Simulation summary

Formula; Case; Functional; Remark; Quadrupole coupling C_Q of ¹⁷O [MHz]
amorphous InGaZnO4 (a-InGaZnO4); "O atom (bonded to 1 In, 1 Ga and 2 Zn; 3.18 Å from the defect) at an O vacancy (charge +2; the missing O was bonded to 2 In and 2 Ga; nearest metals Ga at 2.2 Å, In at 2.3 Å, Ga at 2.3 Å, In at 2.7 Å and Zn at 3.0 Å)"; HSE06 on r2SCAN geometries; "such values missed their lab check; a learned potential made the glass; includes a lasting rearrangement of the glass"; 3.19